When the recoil ejection of N from the surface of bare cubic TaN(100) (kick 50° from the outward normal at a random open azimuth to the N atom, which has 5 N-Ta bonds to the surface and is outermost, 0.77 nm² cell at 0 K, one trajectory after a recoil of 11.22 eV) is calculated with r2SCAN molecular dynamics, the sphere-integrated magnetic moment on the N after 6.67 fs is 0.01 μ_B, the sphere-integrated magnetic moment on the N after 13.05 fs is 0.01 μ_B, the sphere-integrated magnetic moment on the N after 19.12 fs is 0.60 μ_B, the sphere-integrated magnetic moment on the N after 28.3 fs is 1.17 μ_B, the sphere-integrated magnetic moment on the N after 39.39 fs is 1.53 μ_B and the sphere-integrated magnetic moment on the N after 55.92 fs is 1.73 μ_B.